| Crystal | Space group | Method | Minimum Pt–Pt interatomic distance [Å] | First-neighbor distance r(Ti–Ta) [Å] |
|---|---|---|---|---|
| tetragonal TiTaPt2 | P4/mmm, tetragonal | r2SCAN | 2.79 | 2.79 |